Computed values

- Sc$_2$PtSn$_2$ (C2/m): r2SCAN B$_0$ 96 GPa